According to r2SCAN-D4//ωB97X-D3(BJ), the gas-phase ion-pair formation e⁻ + GaH(OtBu) → Ga(OtBu)⁺ + H⁻ + e⁻ (remark: not checked against measurements) has a thermodynamic threshold energy at 0 K of 9.05 eV.
At the DFT-r2SCAN level, an N vacancy near the interface of Al2O3 on Al0.25Ga0.75N(0001) (4.0 Å into the Al0.25Ga0.75N from interface 1, the Ga face, (0001), of Al0.25Ga0.75N against Al2O3, at a site bonded to 2 Al + 2 Ga) (remark: one site in one model; shallow levels aren't counted) shows a stable charge state at the VBM of Al0.25Ga0.75N of 3 e and a stable defect charge state at EF = EC of Al0.25Ga0.75N of 0.00 e.
At the r2SCAN+rVV10+SOC level, Li adatom on freestanding monolayer 1T-SnS2 (remark: a shallow level, mostly set by the cell's size; depends on the cell's size; such values missed their lab check) shows an E(+/0) - E_VBM of 1.55 eV, an E_CBM - E(+/0) of 0.40 eV and a (+1/0) charge transition level relative to the vacuum level of -5.56 eV.
According to r2SCAN+rVV10, the reaction Ge (adatom) + Si (top layer) → Ge (top layer) + Si (adatom) (an adatom's exchange into the top layer) on clean Si(001)-2×1, strained by +3.0% in its plane (2.51 nm² cell) (remark: not checked against measurements; a bare dimer is flat rather than buckled in some state; on this stretched face a flat dimer may be lower) has an activation energy from the start of the reaction path of 1.37 eV, a reverse barrier height Eb,rev of 0.67 eV and a max(Ej − Ei) over all states i and later states j of the reaction path of 1.37 eV.
According to r2SCAN+rVV10//rev-vdW-DF2, the reaction OSiO* → SiO* + O* on Ru/Si-terminated CsCl-type RuSi(110) (remark: not checked against measurements; the surface itself rearranges; a pose that displaces a surface atom is lower) has an energy of reaction with all species adsorbed separately of 0.75 eV.
At the HSE06 (partly with r2SCAN force constants) + T-matrix and Boltzmann transport level, interstitial H in wurtzite InN [P63mc] (charge +1, no free-carrier scattering, averaged over directions) (remark: the same calculation in r2SCAN missed its lab check on dopants that give free carriers; the defect's scattering is probably a little low; from a small supercell, whose images affect the defect strongly; rough, as an atom is too loosely held to be harmonic) shows a lattice thermal conductivity κL (300 K, 1e17 defects/cm³) of 132 W/mK, a 300 K lattice thermal conductivity at a defect density of 1E18 cm-3 of 130 W/mK, a lattice thermal conductivity at 300 K for a defect concentration of 1 × 10¹⁹ cm⁻³ of 116 W/mK, a kph (300 K, defect conc. 1e20 cm⁻³) of 68.5 W/mK and a phonon thermal conductivity at 300 K and a defect density of 1 × 10²¹ cm⁻³ of 26.4 W/mK.
At the DFT-r2SCAN level, N on O's site near the interface of amorphous SiO2 on amorphous InGaZnO4 (model 2) (1.5 Å from interface 1 on the amorphous InGaZnO4 side) (remark: one site in one model; a metastable level in HSE06; the glass itself may hold the carrier; an unsure charge correction; the same calculation in HSE06 missed its lab check) shows a trap energy ET − EV for the +3/+2 transition, with respect to the a-InGaZnO4 valence band of 0.20 eV.
According to DFT-r2SCAN, a Ga atom (with a share of the trapped electrons; neighbours O at 1.84, 1.90 and 1.93 Å; nearest metal Zn at 2.34 Å; 1.7 Å from the defect) at an O vacancy (charge 0; the missing O was bonded to 2 Ga and 3 Zn; nearest metals Zn at 1.7 Å, Ga at 1.7 Å, Ga at 2.3 Å, Zn at 2.4 Å and Zn at 2.5 Å) in reduced-density amorphous InGaZnO4 (ρ = 5.53 g cm⁻³) (remark: a learned potential made the glass) has a Δns in the atomic sphere relative to the same atom without the defect of 0.07.
According to harmonic transition-state theory on RPBE//rev-vdW-DF2, the dissociation of adsorbed CH2CCHCCH into adsorbed CH2CCHC and CH on Ni/Si-terminated NiSi(010) (lattice parameters b < a < c) has a lg(k_fwd/s⁻¹) at 200 °C of -3.3, a lg(k_fwd/s⁻¹) at 300 °C of -0.3, a lg(k_fwd/s⁻¹) at 400 °C of 1.8, a log10 of the reverse rate constant in s⁻¹ at 300 °C, per site at unit coverages of 0.5 and a log10 of the fraction of gas-phase collisions with the surface that lead to reaction at 300 °C of 0.0.
According to PBE0-D3(BJ)//ωB97X-D3(BJ), the gas-phase ion-pair formation e⁻ + RuMeF → RuF⁺ + CH3⁻ + e⁻ (remark: not checked against measurements) has a thermodynamic threshold energy at 0 K of 10.81 eV.
According to RPBE//r2SCAN+rVV10, the reaction Ga* + 3 F* + 2 Al(CH3)3(g) → Ga vacancy + GaF(CH3)2(g) + 2 AlF(CH3)2(g) at a top Ga atom (originally bonded to 6 F) on sixfold-coordinated site on GaF3(01-12) (A = 2.01 nm² per surface cell) (remark: r2SCAN+rVV10 missed its lab check on which materials etch) has an overall ΔE per removed atom of -0.55 eV.
According to r2SCAN + T-matrix, an interstitial oxygen atom in GaP (electrically neutral) (remark: not checked against measurements; rough, as an atom is too loosely held to be harmonic) has a resonant frequency of phonon–defect scattering of 1.1 THz.
According to DFT-HSE06, a substitutional copper impurity at the gallium site in α-Ga2O3 (remark: a charge may not be stable; the carriers may be the host's own; this method missed its lab check) has a highest thermodynamically stable charge state of 2 e.
According to DFT (LDA), rutile-phase TiO2 with 1 substitutional Sn on the Ti sublattice per 8-formula-unit supercell ((001) film at -2% biaxial strain, space group Immm, the ideal rutile cell's axes a ≤ b) (remark: the same calculation in PBEsol on the r2SCAN+rVV10 structure missed its lab check; functionals give different space groups) has an electronic dielectric constant along a of 7.06, an ion-clamped dielectric constant along b of 7.06 and an ε∞ along c of 8.05.
At the harmonic transition-state theory on rev-vdW-DF2 level, CH2CHCH* → CHCHCH* + H* on Rh(211) (remark: this method missed its lab check on barriers) shows a lg(k_fwd/s⁻¹) at 200 °C of 9.7, a lg(k_fwd/s⁻¹) at 300 °C of 10.3, a lg(k_fwd/s⁻¹) at 400 °C of 10.7 and a log10 of the reverse rate constant in s⁻¹ at 300 °C, per site at unit coverages of 6.8.
At the LC-ωPBE-D3(BJ)/SMD//B3LYP-D4 level, the aqueous cleavage of the In-O bond of In(OH)2(H2O)-OSn(OH)3 (a cluster model of an oxide of In, Ga, Zn or Sn, such as IGZO or ITO) by H2O2 (keeping its O-O bond) (3 additional explicit water molecules, 1 M etchant, pathway in which the metal first binds the incoming group) (remark: this method missed its lab check; the metal has fewer neighbors than in many solids, so may react far more easily than its film; the metal may hold too few waters; ωB97M-V's barriers on metals are below measured ones; forms with a further bridge, which can be much lower, were left out) shows a Gibbs free energy barrier at 25 °C (largest rise from the reactants or any preceding minimum) of 39.5 kJ/mol and a log10 of the Eyring rate constant per bond (s⁻¹) at 25 °C and 1 M etchant of 5.9.